DFT results

crystal  space group  system  theory  result
(001)-oriented HfPo surface  Fm-3m  11.9 Å thick film  PET-MAD-S 1.6 (machine-learned potential)  surface energy per unit area -1.15 J/m^2
FeMnO7Sr3  I4mm  F_O (next to 1 Fe and 1 Mn), 1-in-28 replacement  DFT (r2SCAN)  a 3.827 angstrom; unit-cell parameter c 20.15 angstrom; average distance from the dopant site to its 2 nearest neighbors 2.097 angstrom; ΔV/V (per-atom volumes) 1.009 %
Cd2SSe2Zn  P3m1  -  DFT-PBEsol  ΔHf -0.62 eV/atom
(110)-oriented GaPdY2 surface  Fm-3m  5.0 Å thick film  hybrid DFT (HSE06)  computed band gap 0.00 eV